Computed values

At the r2SCAN meta-GGA level, a (010)-oriented Ag₃AuS₂ surface (Ibam, orthorhombic) (6.3 Å film) shows a calculated energy gap of 2.09 eV.